DFT results

## HfCu in P4/nmm, no. 129
PBEsol results
atomic volume: 16.3 Å3/atom